When ordered CdS₀.₆Se₀.₄ [Cm] (-1.5% equibiaxial strain in (001)) is calculated with r²SCAN, the mh* (harmonic average over directions) is 0.306 m_e. When SrMg₂Bi₂ [P3̄m1] is calculated with LDA, the theoretical Eg is 0.48 eV.